DFT results

Ti$_8$Sn$_2$Sb (space group C2/m)
functional: r2SCAN
mean Bader basin volume (Ti): 14.8 Å³
mean Bader basin volume (Sn): 27.7 Å³
mean Bader basin volume (Sb): 27.7 Å³

Ba3Ga2Ge3 (space group Cmcm)
functional: r2SCAN
nearest neighbours (Ga–Ge): 2.59 Å
nearest neighbours (Ba–Ge): 3.16 Å
nearest neighbours (Ba–Ga): 3.40 Å

InPF$_6$ (space group R$\bar{3}$m)
functional: r2SCAN shifted to the HSE06 gap
refractive index at long wavelengths: 1.55
electronic permittivity: 2.42
refractive index at 589 nm: 1.58
birefringence at long wavelengths: 0.010
birefringence at 589 nm: 0.013
Abbe number: 34

Ca$_2$CuAs$_2$ (space group C2/m)
functional: r2SCAN
states at the Fermi level per eV per atom of its element (Ca 3d): 0.080
states at the Fermi level per eV per atom of its element (Cu 3d): 0.012
states at the Fermi level per eV per atom of its element (As 4s): 0.002
states at the Fermi level per eV per atom of its element (As 4p): 0.042

CaGa2Al6 (space group P4/mmm)
functional: r2SCAN
formation energy: -0.2 eV per atom

Na$_4$Y$_3$ScO$_8$ (space group R$\bar{3}$m)
functional: r2SCAN
mean Bader charge (Na): 0.86 e
mean Bader charge (Y): 2.14 e
mean Bader charge (Sc): 2.06 e
mean Bader charge (O): -1.49 e

Ba4PtSBr2 (space group P2/m)
functional: r2SCAN+rVV10
states at Fermi level with spin-orbit coupling: 0.41 per eV per atom

C$_{22}$H$_{24}$CuN$_{14}$O$_6$ (space group P$\bar{1}$)
functional: r2SCAN + spin-orbit coupling
orbital moments (spins along [0.14 0.05 1], Cu): 0.020 μB
orbital moments (spins along [0.63 1 0.05], Cu): 0.024 μB

Pd14AgSb (space group P4/mmm)
functional: r2SCAN
reflectance (450 nm): 61 %
reflectance (550 nm): 65 %
reflectance (633 nm): 67 %
reflectance (650 nm): 68 %

Zr$_2$V$_3$Fe (space group R$\bar{3}$m)
functional: r2SCAN
volume: 16 Å³ per atom

La$_2$PdZn$_3$ (space group Pmm2)
functional: r2SCAN
mean Bader basin volume (La): 23.4 Å³
mean Bader basin volume (Pd): 25.2 Å³
mean Bader basin volume (Zn): 21.5 Å³

C20H22CuN4O8 (space group P-1)
functional: r2SCAN+rVV10
mean spins with what they induce (Cu): 1 μB